Simulation summary

Q: What does r²SCAN-D4//rev-vdW-DF2 give for solid Cr(C15H39N4Si3) (C15H39N4Si3 has SMILES C[Si](C)(C)[N-]CCN(CC[N-][Si](C)(C)C)CC[N-][Si](C)(C)C) (molecular crystal, space group P21/c, 4 formula units per primitive cell) (remark: the same calculation in rev-vdW-DF2 missed its lab check on differences between like compounds)?
A: The static sublimation energy (no vibrations) is 105.1 kJ/mol, the sublimation enthalpy at 298 K (estimated as the static energy minus 2RT) is 100.1 kJ/mol and the D4 dispersion part of the static sublimation energy is 84.2 kJ/mol.

Q: What does rev-vdW-DF2 give for the sublimation 1/2 Mg2(tBu)4(s) → MgC8H18(g) (molecular crystal, sp. gr. P21/c, Z(primitive) = 4) (remark: this method missed its lab check on differences between like compounds; this functional's sublimation energies depend on the pseudopotentials)?
A: The static sublimation energy (no vibrations) is 113.2 kJ/mol and the sublimation enthalpy at 298 K (estimated as the static energy minus 2RT) is 108.2 kJ/mol.